Simulation summary

Compound & Symmetry & System & Method & Remark & Result \\
\hline
cod release from surface-bound Pt(CH₃)(cod) on Pt(111), with both fragments remaining adsorbed & - & cod: 1,5-cyclooctadiene & rev-vdW-DF2 & this method missed its lab check & activation energy from the adsorbed reactant 0.68 eV \\
GaN (gallium mononitride) & - & defect pair of a Zn dopant on a Ga site and a Li dopant on a Ga site, net spin 2 μB at charge +1 and 1 μB at charge 0 & r²SCAN + one-dimensional multiphonon theory with HSE06 coupling & the spin is unsure; other routes probably dominate; such values missed their lab check badly, and real capture can be far faster & direct non-radiative multiphonon capture cross-section for electrons at 300 K, defect initially in charge state +1 5.3e-24 cm² \\
bare ZnS(110) (zinc-blende phase) & - & etch step *ZnCl + HCl(g) → *ZnCl-Cl + H (on 1 S) (HCl splitting its H-Cl bond; once the site has reacted with 1 HCl), 1.22 nm² cell & r²SCAN+rVV10 & the saddle covers only a later part of the step & ZPE correction to the activation energy from the adsorbed state -0.05 eV; ZPVE correction to the saddle-point energy relative to isolated reactants -0.03 eV \\
diffusion of the pair of substitutional Ag and a vacancy on Si sites along the (211) twin boundary in C11b WSi2 & - & - & RPBE & not checked against measurements; may be too low, as the bulk's cell is small & defect formation energy at the boundary minus that of the same defect in bulk WSi₂ -2.44 eV \\
isolated slab with 6 metal-atom layers built from bulk non-polar Pbcn Hf₀.₅Zr₀.₅O₂ in the (100) orientation & - & indexed on a 4.9 × 5.7 × 5.2 Å cell, Hf and Zr in alternate planes, with 1 HF taken up on each face per 30 Å² cell & r²SCAN on r²SCAN+rVV10 geometries & not checked against measurements; sensitive to the arrangement of H & abs. face-to-face vacuum-level offset 0.01 eV \\
3C-SiC:Be (F-43m, [Be] = 3.0×10²¹ cm⁻³, 6.25% of Si sites) & - & periodic array of neutral dopants, at the undoped r2SCAN lattice, site symmetry -43m, no spin-orbit coupling & r²SCAN & not checked against measurements; another form is close in energy, and other methods may prefer it; the band is ill-defined at some k-points & Bloch spectral weight of the unfolded band at the Fermi level E_F 65 %; proportion of the band's wavefunction weight on Be sites at E = E_F 4.4 %; replaced-atom character of the undoped band at the Fermi surface 1.8 % \\
Ta interface diffusion at the Ru(0001) ∥ TiN(111) CSL interface (Ti termination) & - & matched at 16:13 surface cells, rotated by 13.9°, TiN strained by 0.3% and 0.3% & RPBE & the same calculation in r2SCAN missed its lab check; an idealized interface & activation enthalpy of diffusion in the [21̄1̄0] direction, including any defect formation enthalpy 3.98 eV; activation enthalpy of diffusion in the [011̄0] direction, including any defect formation enthalpy 3.98 eV; activation energy in the easiest direction minus the bulk value -0.77 eV; segregation-corrected activation energy difference, Q_gb + E_seg − Q_bulk (easiest direction) -0.93 eV \\
polar orthorhombic (Pca21) HfO₂ with S on 1.56% of the anion sites & - & stress-free, Hf32O63S cell & r²SCAN+rVV10 & not checked against measurements & theoretical band-gap energy (counting any defect levels) 4.1 eV \\
PtAl2 & Fm-3m & dissolved V, rich limits set by the pure elements or spontaneous vacancies, ignoring other compounds & RPBE on r²SCAN geometries & the same calculation in r2SCAN missed its lab check & equilibrium E_a for Al-vacancy-assisted diffusion from the ground-state site, Pt-rich 1.73 eV; equilibrium activation energy for diffusion by the Al vacancy mechanism, relative to its most stable site (Al-rich limit) 3.05 eV \\
gaseous GeMe3(dmae) & - & name: (2-dimethylaminoethoxy)trimethylgermane & G0W0@ωB97X-D3(BJ)//ωB97X-D3(BJ) & - & binding energy of occupied level 1, counted from the highest, with levels of like energy grouped 8.6 eV; binding energy of occupied level 2, counted from the highest, with levels of like energy grouped 9.5 eV; binding energy of occupied level 3, counted from the highest, with levels of like energy grouped 10.1 eV; binding energy of occupied level 4, counted from the highest, with levels of like energy grouped 10.8 eV; binding energy of occupied level 5, counted from the highest, with levels of like energy grouped 12.5 eV; binding energy of occupied level 6, counted from the highest, with levels of like energy grouped 12.9 eV \\
CdTe (cadmium(II) telluride) & - & Sc dopant on a Cd site, charge +1, atom: Te with 1 Sc at 2.81 Å and 3 Cd at 2.90 Å, 2.8 Å from the defect & PBEsol ΔSCF on r²SCAN geometries & such values missed their lab check, which had only other elements & change in tellurium 3d binding energy from its perfect-crystal value 0.32 eV \\
amorphous mixed oxide of indium, gallium and zinc in the atomic proportions 2:1:2 & - & O atom (bonded to 1 In and 2 Zn at 1.91 to 1.99 Å), defect-free, quenched sample 6 & r²SCAN with semicore states & such values missed their lab check; a learned potential made the glass & ¹⁷O quadrupolar coupling constant C_Q 5.19 MHz \\
Mo(C₆H₆)₂* → Mo(cyclo[CCHCHCHCHCH])(C₆H₆)* + H* on Mo(110) with 9.1 CO per nm² adsorbed beforehand & - & 1.75 nm² cell & RPBE//rev-vdW-DF2 & the program warned about an electronic state; the barrier may be too low, as DFT didn't follow the whole path; DFT didn't follow the whole path; the reactant is unbound in this method, so this means little & activation energy from the adsorbed reactant 0.86 eV \\
F diffusion from a deeper to a shallower site at Al/Co-terminated CoAl(110) & - & the most weakly bound atom of an adsorbed layer of 10.3 F atoms/nm² (7 per cell), with the others left on the surface, from its most stable site 2.15 to 4.3 Å deep to that on the surface & r²SCAN+rVV10 on rescaled rev-vdW-DF2 geometries & not checked against measurements; the slab may have a lower magnetic state; the saddle leads to a state with another adatom moved; not the effective barrier, as the route passes a lower minimum that would trap the atom & saddle-point energy relative to the initial site, ZPE not included -0.02 eV \\
a-GeSe₂ & - & one Kr atom, at one cell's bottleneck, centred 2.32 Å from the nearest atom of the undisturbed glass, closest contact Kr to Se 3.37 Å, at the transition state & r²SCAN+rVV10 & a learned potential made the glass & highest harmonic frequency of the guest (host atoms fixed) 110 1/cm; 2nd largest harmonic wavenumber of the guest species with the host immobilized 70 1/cm \\
wurtzite ZnO & P63mc & Tc on Zn's site, charge +2, spin 1/2, about Cs symmetry, nucleus: Tc with 5 O at 1.84 to 2.15 Å, part of the defect and with the most spin & HSE & transition-metal guests' couplings missed their lab check; the ground state is unsure; the orbital term is left out, and may be large & isotropic hyperfine coupling constant a_iso of ⁹⁹Tc -339 MHz; technetium-99 anisotropic hyperfine coupling b (A∥ = a + 2b) -134 MHz \\
elementary step H₂O₂* → OOH* + H* on EtCp-covered Rh(111) (1.9 EtCp nm⁻²) & - & 1.57 nm² cell & r²SCAN+rVV10//rev-vdW-DF2 & the same calculation in rev-vdW-DF2 missed its lab check on clean surfaces' barriers; any barrier to entering the layer is left out; the slab's lower magnetic state isn't used; a reactant or product has no intact minimum & E_TS relative to the gas-phase reactant -0.22 eV \\
CH₂C* on Al/Rh-terminated RhAl(110) precovered with 4.9 AlCl/nm² & - & 1.01 nm² cell & rev-vdW-DF2 & - & q_Bader(ads) -0.92 e; ΔWF on adsorption -0.20 eV; highest harmonic wavenumber of the adsorbate 3042 1/cm \\
H2 adsorbed on Ru(0001) precovered with 9.8 NH per nm² & - & 1.02 nm² cell & RPBE//rev-vdW-DF2 & the same calculation in rev-vdW-DF2 missed its lab check on clean surfaces & surface binding energy of the adsorbate, E_b (negative if bound) 0.02 eV \\
amorphous InZnO_x (In/Zn = 2/1) & - & In atom (bonded to 4 O and 1 H; to 5 O without the defect; 1.91 Å from the defect) at interstitial H (charge -1; as H on metal; nearest metals In at 1.8 Å, In at 1.9 Å, In at 3.0 Å, In at 3.4 Å and Zn at 3.7 Å) & HSE06 on r²SCAN geometries & such values missed their lab check, which had only other elements; a learned potential made the glass; usually not the lowest form at this charge; includes a lasting rearrangement of the glass & ¹¹⁵In C_Q 103 MHz \\
amorphous Ga-Zn oxide (Ga:Zn = 1:2) & - & O atom (bonded to 1 Ga and 2 Zn at 1.87 to 2.03 Å), defect-free, quenched sample 4 & r²SCAN with semicore states & such values missed their lab check; a learned potential made the glass & ¹⁷O quadrupolar coupling constant C_Q 4.81 MHz \\
amorphous GaZnO_x (Ga/Zn = 5/1) & - & Ga atom (bonded to 4 O; 3.54 Å from the defect) at an O vacancy with one H 2.1 Å away (charge -1; as H on metal; the missing O was bonded to 3 Ga; the metals nearest to the vacant site are Ga at 1.5 Å, Ga at 1.7 Å, Ga at 2.5 Å, Ga at 3.5 Å and Zn at 3.5 Å) & HSE06 on r²SCAN geometries & such values missed their lab check; a learned potential made the glass; metals trap two of the electrons & ⁷¹Ga quadrupolar coupling constant C_Q -13.7 MHz \\
bixbyite yttrium sesquioxide & - & In interstitial, in the lowest form on its migration path & GGA-PBEsol & not checked against measurements & relaxation volume for q = +3, E_F at the VBM 11.9 Å³; defect relaxation volume in charge state +3 at E_F = E_CBM 24.1 Å³ \\
one Sr atom on suspended graphene with a V2 defect whose 4 dangling-bond atoms are exchanged alternately for N and O & - & - & r²SCAN+rVV10 & this method missed its lab check & adsorption energy at the most stable site, relative to the isolated atom (positive = bound) 4.04 eV; energy at the top of the pass-through barrier, relative to the atom far from the sheet -2.10 eV; energy at the most stable site relative to bulk Sr -2.06 eV; transition-state energy for passing through the sheet, relative to bulk Sr -0.12 eV; ΔE at the most stable site, relative to an adatom on the defect-free sheet -2.79 eV; transition-state energy for passing through the sheet, relative to an adatom on the pristine sheet -0.85 eV \\